amorphous InGaZnO4, Zn atom (bonded to 4 O; 3.82 Å from the defect) at interstitial H (charge -1; as a hydroxyl; nearest metals Zn at 2.6 Å, Zn at 2.7 Å, In at 2.7 Å, In at 2.9 Å and Zn at 3.4 Å) by HSE06 on r²SCAN geometries (remark: such values missed their lab check; a learned potential made the glass; it may ionize in a larger cell; metals trap two of the electrons, and in HSE06 such forms are almost never as stable as charge +1) -> electric quadrupole interaction constant C_Q(⁶⁷Zn) 19.3 MHz
amorphous In-Ga-Zn oxide (In:Ga:Zn = 1:1:4), Zn atom (bonded to 5 O; 3.85 Å from the defect) at interstitial H (charge +1; as a hydroxyl; nearest metals Ga at 2.5 Å, Zn at 2.5 Å, Zn at 2.6 Å, Zn at 2.7 Å and In at 2.8 Å) by LAK on r²SCAN geometries (remark: such values missed their lab check; a learned potential made the glass) -> electric quadrupole interaction constant C_Q(⁶⁷Zn) 29.9 MHz
a-In-Zn-O (cation ratio In:Zn = 1:1), Zn atom (bonded to 4 O; to 5 O without the defect; 3.07 Å from the defect) at an O vacancy (charge +2; the missing O was bonded to 1 In and 3 Zn; nearest metals Zn at 1.9 Å, In at 2.1 Å, Zn at 2.2 Å, Zn at 3.1 Å and Zn at 3.2 Å) by LAK on r²SCAN geometries (remark: such values missed their lab check; a learned potential made the glass) -> electric quadrupole interaction constant C_Q(⁶⁷Zn) -36.1 MHz
a-In-Zn-O (cation ratio In:Zn = 1:2), Zn atom (bonded to 5 O; 3.62 Å from the defect) at interstitial H (charge -1; as H on metal; nearest metals In at 1.9 Å, In at 1.9 Å, In at 3.1 Å, Zn at 3.1 Å and Zn at 3.2 Å) by HSE06 on r²SCAN geometries (remark: such values missed their lab check; a learned potential made the glass; usually not the lowest form at this charge) -> electric quadrupole interaction constant C_Q(⁶⁷Zn) 12.4 MHz
non-crystalline In–Ga–Zn oxide with [In]:[Ga]:[Zn] = 4:2:3, Zn atom (bonded to 4 O; 3.10 Å from the defect) at an O vacancy holding one H (charge -1; as H on metal; the missing O was bonded to 1 In, 1 Ga and 2 Zn; nearest metals Zn at 1.6 Å, In at 2.0 Å, In at 2.2 Å, Zn at 2.3 Å and Ga at 3.0 Å) by LAK on r²SCAN geometries (remark: such values missed their lab check; a learned potential made the glass; it may ionize in a larger cell; metals trap two of the electrons, and in HSE06 such forms are almost never as stable as charge +1) -> electric quadrupole interaction constant C_Q(⁶⁷Zn) 15.8 MHz
non-crystalline In–Ga–Zn oxide with [In]:[Ga]:[Zn] = 5:1:6, Zn atom (bonded to 4 O at 1.93 to 2.01 Å) (the higher in coupling of 2 such), non-defective cell, melt-quench realization 1 by r²SCAN with semicore states (remark: such values missed their lab check; a learned potential made the glass) -> electric quadrupole interaction constant C_Q(⁶⁷Zn) 27.9 MHz
a-In-Zn-O (cation ratio In:Zn = 1:3), Zn atom (bonded to 4 O; 3.99 Å from the defect) at an O vacancy holding one H (charge +1; as H on metal; the missing O was bonded to 1 In and 3 Zn; nearest metals Zn at 1.7 Å, In at 2.1 Å, Zn at 2.2 Å, Zn at 2.5 Å and Zn at 3.1 Å) by LAK on r²SCAN geometries (remark: such values missed their lab check; a learned potential made the glass) -> electric quadrupole interaction constant C_Q(⁶⁷Zn) 28.0 MHz
non-crystalline In–Ga–Zn oxide with [In]:[Ga]:[Zn] = 3:1:1, Zn atom (bonded to 5 O; 3.69 Å from the defect) at an O vacancy (charge 0; the missing O was bonded to 2 In and 1 Zn; nearest metals In at 1.7 Å, Zn at 1.8 Å, In at 1.9 Å, In at 3.3 Å and Zn at 3.3 Å) by LAK on r²SCAN geometries (remark: such values missed their lab check; a learned potential made the glass; it may ionize in a larger cell; includes a lasting rearrangement of the glass) -> electric quadrupole interaction constant C_Q(⁶⁷Zn) 12.8 MHz
non-crystalline In–Ga–Zn oxide with [In]:[Ga]:[Zn] = 1:1:2, Zn atom (bonded to 4 O; 3.47 Å from the defect) at an O vacancy holding one H (charge +1; as H on metal; the missing O was bonded to 1 In, 1 Ga and 2 Zn; nearest metals Zn at 1.9 Å, Ga at 1.9 Å, In at 2.2 Å, Zn at 2.4 Å and In at 3.4 Å) by LAK on r²SCAN geometries (remark: such values missed their lab check; a learned potential made the glass) -> electric quadrupole interaction constant C_Q(⁶⁷Zn) 28.1 MHz
a-In-Zn-O (cation ratio In:Zn = 1:5), Zn atom (bonded to 5 O; to 4 O without the defect; 3.62 Å from the defect) at an O vacancy holding one H (charge +1; as H on metal; the missing O was bonded to 4 Zn; nearest metals Zn at 2.0 Å, Zn at 2.1 Å, Zn at 2.2 Å, Zn at 2.6 Å and Zn at 3.6 Å) by r²SCAN (remark: such values missed their lab check; a learned potential made the glass; includes a lasting rearrangement of the glass) -> electric quadrupole interaction constant C_Q(⁶⁷Zn) -14.5 MHz, quadrupolar asymmetry parameter ηQ 0.52
non-crystalline In–Ga–Zn oxide with [In]:[Ga]:[Zn] = 1:4:1, Zn atom (bonded to 4 O; 3.51 Å from the defect) at interstitial H (charge -1; as H on metal; nearest metals Ga at 1.6 Å, Ga at 2.5 Å, In at 2.7 Å, Ga at 2.9 Å and Ga at 3.4 Å) by LAK on r²SCAN geometries (remark: such values missed their lab check; a learned potential made the glass; usually not the lowest form at this charge) -> electric quadrupole interaction constant C_Q(⁶⁷Zn) -26.5 MHz
a-Ga-Zn-O (cation ratio Ga:Zn = 1:5), Zn atom (bonded to 4 O; 3.03 Å from the defect) (the lower in coupling of 2 such) at an O vacancy holding two H (charge 0; as two H on metals; the missing O was bonded to 2 Ga and 1 Zn; nearest metals Ga at 1.7 Å, Zn at 1.9 Å, Ga at 2.9 Å, Zn at 3.4 Å and Zn at 3.6 Å) by r²SCAN (remark: such values missed their lab check; a learned potential made the glass; includes a lasting rearrangement of the glass) -> electric quadrupole interaction constant C_Q(⁶⁷Zn) -21.4 MHz, quadrupolar asymmetry parameter ηQ 0.72